Computed values

Al3CuCo2 (P4/mmm) by r²SCAN -> R(450 nm) 39 %, R(550 nm) 45 %, R(633 nm) 52 %, R(650 nm) 54 %
GaIn5La6 (Cmmm) by r²SCAN -> principal EFG component V_zz at the Ga site 0.54 ×10²¹ V/m², asymmetry parameter η of the Ga EFG tensor 0.06, Ga NQCC (absolute value) 2.24 MHz, highest nuclear quadrupole resonance frequency of gallium 1.12 MHz
CoGeSe (P21) by r²SCAN -> stiffness matrix element C11 252 GPa, stiffness matrix element C12 55.9 GPa, stiffness matrix element C13 63.2 GPa, stiffness matrix element C22 286 GPa, stiffness matrix element C23 49.2 GPa, stiffness matrix element C33 247 GPa
Sn3IrNi2Sc3 (P-62m) by r²SCAN -> Ni NQCC (absolute value) 20.8 MHz, highest nuclear quadrupole resonance frequency of nickel 10.4 MHz, principal EFG component V_zz at the Sn site 10.7 ×10²¹ V/m², asymmetry parameter η of the Sn EFG tensor 0.48
SnAg2La2 (P4/mbm), Sn-119 Mossbauer data by r²SCAN -> Sn isomer shift δ (vs. CaSnO3 or SnO2) 1.83 mm/s, ΔE_Q(Sn) 0.76 mm/s, principal EFG component V_zz at the Sn site -9.16 ×10²¹ V/m², asymmetry parameter η of the Sn EFG tensor 0.00
OsFrF6 (R-3) by r²SCAN -> calculated band gap 2.28 eV
Ni16Sc6Ge7 (Fm-3m) by r²SCAN -> germanium 4p occupation number per atom 3.4, centre of gravity of the occupied Ge 4p states with respect to the Fermi energy -4.24 eV
Cu2O3 (Ia-3) by HSE06 -> calculated minimum direct energy gap 0.95 eV